crystal & space group & method & bulk modulus K [GPa] \\
\hline
Pb$_5$STe$_4$ & I4/mmm, tetragonal & GFN1-xTB (tight binding) & 93 \\